DFT-PBE gives HfN₈Zr₇ (I4/mmm) (uniaxially strained by +2% along [100], zero transverse strain) a mean distance to the nearest neighbour of 2.286 Å, a shortest distance from Zr to its first shell of neighbours of 2.288 Å and a longest distance from Zr to its first shell of neighbours of 2.339 Å.

DFT (r2SCAN) gives Si4C3Ge (Amm2) (+2.4% uniaxial strain along [010], other dimensions held) a mean distance to the nearest neighbour of 1.969 Å, a shortest distance from Ge to its first shell of neighbours of 2.238 Å and a longest distance from Ge to its first shell of neighbours of 2.241 Å.

DFT-PBEsol predicts that HfO₈Ti₂V (Cmmm) (uniaxially strained by +1.6% along [100], zero transverse strain) has a mean distance to the nearest neighbour of 1.946 Å, a shortest distance from O to its first shell of neighbours of 1.913 Å and a longest distance from O to its first shell of neighbours of 2.072 Å.

DFT-PBEsol predicts that a 2D sheet of tin monosulfide has a mean distance to the nearest neighbour of 2.553 Å, a height between the outermost atoms of 2.811 Å, a lattice constant a of 4.059 Å and a mean distance from the Sn site to its 5 nearest neighbours of 2.816 Å.

DFT-PBEsol gives a 2D sheet of Bi₃Ge₂SbTe₈ (+3% equibiaxial in-plane strain) a mean distance to the nearest neighbour of 3.004 Å, a height between the outermost atoms of 10.59 Å, a shortest distance from Bi to its first shell of neighbours of 3.047 Å and a longest distance from Bi to its first shell of neighbours of 3.269 Å.

DFT-PBEsol gives a 2D sheet of S₂Se₄V₃ a mean distance to the nearest neighbour of 2.376 Å, a height between the outermost atoms of 3.223 Å, a lattice constant a of 3.222 Å, a lattice constant b of 16.79 Å and a mean distance from the V site to its 6 nearest neighbours of 2.422 Å.

DFT-PBE predicts that CoNiPd (P3m1) (-3% equibiaxial strain in (11-20), other strain components zero) has a mean distance to the nearest neighbour of 2.447 Å, a shortest distance from Ni to its first shell of neighbours of 2.384 Å and a longest distance from Ni to its first shell of neighbours of 2.632 Å.

r2SCAN+rVV10 gives BiGaGe₂Te₅ (P3m1) (uniaxially strained by +3% along [1-100], zero transverse strain) (remark: doubtful: the cells may differ in a second way, such as a distortion that only some of them made, so their differences needn't come from the stated change) a mean distance to the nearest neighbour of 2.853 Å, a shortest distance from Ga to its first shell of neighbours of 2.734 Å and a longest distance from Ga to its first shell of neighbours of 3.479 Å.

DFT-PBE predicts that CdGa₄O₈Zn (C2/m) (+1% equibiaxial strain in (001), other strain components zero) has a mean distance to the nearest neighbour of 1.974 Å, a shortest distance from Zn to its first shell of neighbours of 2.123 Å and a longest distance from Zn to its first shell of neighbours of 2.207 Å.

r2SCAN+D3(BJ) gives Zr3S2Se4 (P-3m1) (on the lattice of Sn3S2Se4) a mean distance to the nearest neighbour of 2.654 Å and a mean distance from the Zr site to its 6 nearest neighbours of 2.654 Å.

DFT-PBEsol predicts that brookite (titanium dioxide) (+1.6% equibiaxial strain in (010), other strain components zero) has a mean distance to the nearest neighbour of 1.890 Å, a shortest distance from O to its first shell of neighbours of 1.868 Å and a longest distance from O to its first shell of neighbours of 2.092 Å.

DFT-PBE gives a sheet of ScSbSeTe2 a mean distance to the nearest neighbour of 2.902 Å, a height between the outermost atoms of 6.884 Å, a lattice constant a of 4.132 Å and a mean distance from the Sc site to its 6 nearest neighbours of 2.872 Å.